We ran harmonic transition-state theory on rev-vdW-DF2 on the reaction Al(CH3)2* + WF6* → Al(CH3)2F* + WF5* on W(110) (remark: this method missed its lab check on barriers; an adsorbed state has a lower form, perhaps behind a barrier; only an estimate, as no saddle converged) and found that its log10 k_fwd (s⁻¹ per site, unit coverages) at 200 °C is 12.4, its log10 k_fwd (s⁻¹ per site, unit coverages) at 300 °C is 12.2 and its log10 k_fwd (s⁻¹ per site, unit coverages) at 400 °C is 12.0.
When the reaction Ti(CH3CH(CH3)O)3(NH3)* → Ti(CH3CH(CH3)O)3(NH2)* + H* on N/Ti-terminated TiN(100) is calculated with harmonic transition-state theory on optB88-vdW//rev-vdW-DF2 (remark: the same calculation in rev-vdW-DF2 missed its lab check on barriers), the log10 of the rate constant of the forward reaction in s⁻¹ at 200 °C is 6.5, the log10 of the rate constant of the forward reaction in s⁻¹ at 300 °C is 7.5, the log10 of the rate constant of the forward reaction in s⁻¹ at 400 °C is 8.2 and the log10 of the reverse rate coefficient in s⁻¹ per surface site at 300 °C, for unit coverages of the reacting species is -0.2.
We ran harmonic transition-state theory on optB88-vdW//rev-vdW-DF2 on the reaction RuCp(CO)2* → Ru(CO)2* + (Cp)* on Ru(0001) (remark: the same calculation in rev-vdW-DF2 missed its lab check on barriers; a much lower path may exist; DFT didn't follow the whole path) and found that its log10 of the rate constant of the forward reaction in s⁻¹ at 200 °C is 2.7, its log10 of the rate constant of the forward reaction in s⁻¹ at 300 °C is 4.6, its log10 of the rate constant of the forward reaction in s⁻¹ at 400 °C is 6.0 and its log10 of the reverse rate coefficient in s⁻¹ per surface site at 300 °C, for unit coverages of the reacting species is 3.3.
When the bond scission step AlH(CH₃)₂* → Al(CH₃)₂* + H* on the Al/Ni-terminated (110) facet of NiAl decorated with Al adatoms at 12.8 nm⁻² (periodic surface cell of 0.94 square nanometres) is calculated with harmonic transition-state theory on RPBE//rev-vdW-DF2 (remark: the surface itself rearranges), the log10 of the rate constant of the forward reaction in s⁻¹ at 200 °C is 10.5, the log10 of the rate constant of the forward reaction in s⁻¹ at 300 °C is 11.1, the log10 of the rate constant of the forward reaction in s⁻¹ at 400 °C is 11.5 and the log10 of the reaction probability per gas-surface collision at 300 °C is -0.2.
When *BHBr → *BH + *Br over Mo(321) is calculated with harmonic transition-state theory on RPBE//rev-vdW-DF2, the log10 of the rate constant of the forward reaction in s⁻¹ at 200 °C is 12.5, the log10 of the rate constant of the forward reaction in s⁻¹ at 300 °C is 12.5, the log10 of the rate constant of the forward reaction in s⁻¹ at 400 °C is 12.5 and the log10 of the reverse rate coefficient in s⁻¹ per surface site at 300 °C, for unit coverages of the reacting species is -3.4.
When *CCO → *C2 + *O over Rh(211) is calculated with harmonic transition-state theory on r²SCAN+rVV10//rev-vdW-DF2 (remark: the same calculation in rev-vdW-DF2 missed its lab check on barriers; the slab's lower magnetic state isn't used), the log10 of the rate constant of the forward reaction in s⁻¹ at 200 °C is -7.2, the log10 of the rate constant of the forward reaction in s⁻¹ at 300 °C is -3.8, the log10 of the rate constant of the forward reaction in s⁻¹ at 400 °C is -1.4 and the log10 of the reverse rate coefficient in s⁻¹ per surface site at 300 °C, for unit coverages of the reacting species is -3.8.
We ran harmonic transition-state theory on optB88-vdW//rev-vdW-DF2 on the reaction of adsorbed MoI₄ with adsorbed Si to form adsorbed MoI₃ and adsorbed SiI on the Si-terminated (110) facet of Mo₃Si (remark: the same calculation in rev-vdW-DF2 missed its lab check on barriers; only an estimate, as no saddle converged) and found that its log10 k_fwd (s⁻¹ per site, unit coverages) at 200 °C is 8.1, its log10 k_fwd (s⁻¹ per site, unit coverages) at 300 °C is 8.9, its log10 k_fwd (s⁻¹ per site, unit coverages) at 400 °C is 9.5 and its log10 of the reverse rate coefficient in s⁻¹ per surface site at 300 °C, for unit coverages of the reacting species is 4.6.
We ran harmonic transition-state theory on optB88-vdW//rev-vdW-DF2 on loss of a C atom from CCHCHCC* to the Ir(211) surface, leaving CCHCHC* + C* (remark: the same calculation in rev-vdW-DF2 missed its lab check on barriers; the barrier may be too low, as DFT didn't follow the whole path) and found that its log10 of the rate constant of the forward reaction in s⁻¹ at 200 °C is 1.9, its log10 of the rate constant of the forward reaction in s⁻¹ at 300 °C is 4.0, its log10 of the rate constant of the forward reaction in s⁻¹ at 400 °C is 5.4 and its log10 of the reverse rate coefficient in s⁻¹ per surface site at 300 °C, for unit coverages of the reacting species is 3.0.